Simulation summary

formula  case  method  remark  result
uncovered W(110) vs. NH2/NH-terminated amorphous Si3N4 (4.3 and 4.3 per nm² respectively)  initial uptake of (diisopropylamino)silane after the inhibitor (dimethylamino)trimethylsilane (100 Pa; a layer with a one-molecule gap in each cell wherever it stays), precursor pressure at the surface 10 Pa  transition-state theory on rev-vdW-DF2//r²SCAN+rVV10 (no better than guessing on published processes)  this method missed its lab check on sticking probabilities; first steps on ideal surfaces, not a film's selectivity; one patch of a glass that a learned potential made; the slab has a lower form; this approach missed its lab check on selectivity; uptake on Si3N4 may be too low; uptake on W(110) may be too high  log10 of the uptake rate on W(110) over that on Si3N4 (150 °C) 13.3; log10 of the uptake rate on W(110) over that on Si3N4 (250 °C) 12.0; log10 of the uptake rate on W(110) over that on Si3N4 (350 °C) 11.1
polar orthorhombic (Pca21) HfO2  (011) film at +3% biaxial strain, uniform polarization reversal with oxygen crossing the cation planes, through Pbcm  PBEsol  the same calculation in r2SCAN+rVV10 missed its lab check; real films switch at far lower fields  intrinsic coercive field from the path's steepest slope (forward) 15.9 MV/cm; intrinsic coercive field from the path's steepest slope (backward) 15.9 MV/cm